## ZrSnS<sub>2</sub>Se<sub>2</sub>, two-dimensional structure, +0.5% equibiaxial in-plane strain
r2SCAN meta-GGA results
electron affinity: 6.2 eV

## Ga4TeSSe2, sheet
r2SCAN meta-GGA results
remark: doubtful
electron affinity: 3.9 eV

## ZrPtS<sub>2</sub>Se<sub>2</sub>, two-dimensional structure, +0.75% equibiaxial in-plane strain
DFT (PBEsol) results
remark: doubtful
electron affinity: 4.8 eV

## HfSn2SSe5, sheet, +1% uniaxial strain along a shortest lattice vector, other dimensions held
DFT (PBE) results
remark: doubtful
electron affinity: 5.6 eV